Within r2SCAN+rVV10, Bi3SbSe2Y6 in C2/m, #12 is found to have a volume of 28.3 Å³ per atom.
Within r2SCAN+rVV10, F6PSb in Pm, #6 is found to have a volume of 16.2 Å³ per atom.
Within r²SCAN, Al10Cr2Mg in Cmcm, #63 is found to have a volume of 16.3 Å³ per atom.
Within r²SCAN, C3Mn4Ni3Sc2 in C2/c, #15 is found to have a volume of 11.3 Å³ per atom.
CuGaSr2 in P21/m, #11 was studied in r²SCAN, where its volume equals 29.6 Å³ per atom.
Mg2PdPt in Cmmm, #65 was studied in r²SCAN, where its volume equals 15.5 Å³ per atom.
MnNaO8S2 in P-1, #2 was studied in r2SCAN+U, where its volume equals 12.2 Å³ per atom.
Within r2SCAN+U, CrMgMn5O24P6 in P1, #1 is found to have a volume of 11.8 Å³ per atom.
Within r2SCAN+rVV10, BiCsRb in R3m, #160 is found to have a volume of 49.7 Å³ per atom.
Within r²SCAN, ordered Ba0.2Ca0.8Ag in P4/mmm, #123 is found to have a volume of 26.6 Å³ per atom.
Cl6CrInV in P312, #149 was studied in r2SCAN+U+rVV10, where its volume equals 26.1 Å³ per atom.
AgCl6PbRb2 in P21/c, #14 was studied in r2SCAN+rVV10, where its volume equals 28.9 Å³ per atom.
PPtSb in P21/c, #14 was studied in r²SCAN, where its volume equals 19.8 Å³ per atom.
CsNI in C2/m was studied in r2SCAN+rVV10, where its volume equals 46.9 Å³ per atom.
Within r²SCAN, CuFPbS in P4/nmm, #129 is found to have a volume of 17.1 Å³ per atom.
Within r²SCAN, LaSnSr in P63/mmc, #194 is found to have a volume of 33.7 Å³ per atom.